DFT results

BaCa(SO4)2 in P-3m1 by r2SCAN -> distance between the nearest sulfur and oxygen atoms 1.48 Å, distance between the nearest calcium and oxygen atoms 2.31 Å, distance between the nearest barium and oxygen atoms 2.85 Å